First-principles data

- tetragonal ClLuO4Sb2 in P4/mmm: GGA-PBEsol (remark: doubtful) mean electronic relative permittivity 6.346, mean lattice thermal conductivity at 300 K 4.998 W/(m K), lattice thermal conductivity across the c axis at 300 K 6.810 W/(m K), lattice thermal conductivity along the c axis at 300 K 1.373 W/(m K), mean lattice thermal conductivity at 300 K with a single isotope of each element 5.025 W/(m K), long-wavelength refractive index (mean over directions) 2.519